Computed values

NiZnMg2O4 (Pm, monoclinic) | r2SCAN (remark: doubtful: the cell and its end members may not have kept one structure) | energy of mixing from MgZnO2 and MgNiO2 in the P3m1 structure: 23.11 meV/atom
GaRuSr (101) surface (P4/nmm, tetragonal), thickness t = 3.8 Å | HSEsol | work function: 2.96 eV
AlZn3Y4 (Pmmm, orthorhombic), Hf_Y (next to 2 Al and 6 Zn), 1 out of 16 | optB88-vdW (remark: doubtful: it includes the strain energy of another functional's geometry) | substitution energy: 0.77 eV
SnPbS2 (010) surface (C2/m, monoclinic), thickness t = 4.1 Å | r²SCAN+SOC | ionization potential: 4.97 eV
Si2CGe (Pmc21), neutral Si vacancy (site 4 of 4), 32-atom cell | PBEsol | density of states within about 0.4 eV of the Fermi level: 0.203 states/eV per atom
Al5Ag3 (P2/m, monoclinic), neutral Al_i, Ag-rich case, periodic cell with 32 atoms | rev-vdW-DF2 (remark: doubtful: it includes the strain energy of another functional's geometry) | formation energy: 2.56 eV
Ba8Pt3Pd2 (C2/m), neutral Pd-on-Pt antisite (site 2 of 2), 26-atom cell, from the pure elements | r²SCAN+rVV10 | formation energy: 0.71 eV
SnNiSb2 (11-20) surface (P3m1, trigonal), thickness t = 6.1 Å | BLYP | work function: 4.09 eV
In2TlN3O6 (C2, monoclinic) | HSE06 (remark: doubtful) | hole mass (harmonic mean over directions): 1.111 m_e
AlGaPt2Sr (100) surface (I-4m2, tetragonal), thickness t = 4.2 Å | r2SCAN (remark: doubtful) | density of states within about 0.2 eV of the Fermi level: 0.611 states/eV per atom
Al3AgTa2 (P63/mmc, hexagonal) | PBEsol | volume: 15.6 Å³/atom
strontium tellurate (SrTeO4) (P2/c, monoclinic), (001) slab, thickness t = 10.6 Å | PBEsol | electron affinity: 4.27 eV
Zn2Ca2SrBaN4 (Amm2, orthorhombic) | r2SCAN | electron effective mass: 0.39 m_e
phosphorus (P) (Amm2, orthorhombic), neutral Vac_P (site 1 of 4), calculated in a cell of 24 atoms | r²SCAN+D3(BJ) (remark: doubtful: the moment doesn't fit the electron count, so bands are partly filled on this k-mesh) | net spin moment of the cell: 0.552 μB | largest spin moment on one atom: 0.054 μB
C14 V2Zr (10-10) surface, thickness t = 4.5 Å | HSE12s | work function: 3.45 eV
Zr3S (I-4, tetragonal) | PET-OMat-S (machine-learned potential) | shear modulus (Hill average): 53.40 GPa | Young's modulus (Hill average): 138.7 GPa | elastic constant C11: 183.1 GPa | elastic constant C12: 83.49 GPa | elastic constant C13: 76.38 GPa | elastic constant C33: 191.8 GPa